Simulation summary

When a dilute solid solution of platinum in yuanjiangite (AuSn) is calculated with DFT (r2SCAN) (remark: it replaces Au), the enthalpy of dissolution per solute atom at saturation is 0.06 eV and the ΔV is -6.2 Å³ per solute atom. We ran DFT (r2SCAN) on a dilute solid solution of zirconium in Mg₇RuY₃ in P6₃/mmc (remark: it replaces Y) and found that its enthalpy of dissolution per solute atom at saturation is 0.92 eV and its ΔV is -7.8 Å³ per solute atom. When a dilute Sr dopant on a Ru site in ruthenium dioxide in P4₂/mnm is calculated with DFT (r2SCAN), the enthalpy of dissolution per solute atom at saturation is 2.22 eV and the ΔV is 15.0 Å³ per solute atom. We ran r2SCAN+rVV10 on a dilute As solute in HfTe5 in Cmcm (remark: it replaces Te) and found that its enthalpy of dissolution per solute atom at saturation is 0.26 eV and its ΔV is -10.2 Å³ per solute atom. When a dilute Zr solute on Nb's site in NbN in Fm-3m is calculated with DFT (r2SCAN), the enthalpy of dissolution per solute atom at saturation is -0.29 eV and the ΔV is 3.5 Å³ per solute atom. When a dilute solid solution of gallium in PtSiZr in Pnma is calculated with DFT (r2SCAN) (remark: it replaces Si), the enthalpy of dissolution per solute atom at saturation is 0.19 eV and the ΔV is 2.5 Å³ per solute atom. When a dilute solid solution of gallium in Co₇NiSi₁₆ in Fm3̄m is calculated with DFT (r2SCAN) (remark: it replaces Si), the enthalpy of dissolution per solute atom at saturation is 0.48 eV and the ΔV is 3.3 Å³ per solute atom. We ran DFT (r2SCAN) on a dilute solid solution of iron in CaGeZn in P6₃/mmc (remark: it replaces Zn) and found that its enthalpy of dissolution per solute atom at saturation is 0.81 eV, its ΔV is -0.3 Å³ per solute atom and its magnetic moment m of the solute is 2.9 μB. We ran DFT (r2SCAN) on a dilute solid solution of gold in PdYb₃ in Pnma (remark: it replaces Pd) and found that its enthalpy of dissolution per solute atom at saturation is -0.03 eV and its ΔV is 5.0 Å³ per solute atom. We ran DFT (r2SCAN) on a dilute Cu solute in hexagonal Pd2Ge in P-62m (remark: it replaces Pd) and found that its enthalpy of dissolution per solute atom at saturation is 0.11 eV and its ΔV is -2.1 Å³ per solute atom. When a dilute solid solution of magnesium in DyGeTi in P4/nmm is calculated with DFT (r2SCAN) (remark: it replaces Ti), the enthalpy of dissolution per solute atom at saturation is 0.72 eV and the ΔV is 2.4 Å³ per solute atom. When a dilute solid solution of indium in Ag₂Al₇Y₃ in R3̄m is calculated with DFT (r2SCAN) (remark: it replaces Al), the enthalpy of dissolution per solute atom at saturation is 0.34 eV and the ΔV is 7.1 Å³ per solute atom.